DFT results

crystal, symmetry, functional, mean atomic volume [Å³/atom]
Ba2HfZrO6, P4/mmm, DFT-r2SCAN, 14.7